First-principles data

CoCuPtAl2 [Pmm2] (1 + 1 superlattice) was studied in EAM (force field) (remark: doubtful: it relaxed to a cell whose proportions differ from the given one's by over 8%), where its V/N equals 13.8 A^3/atom.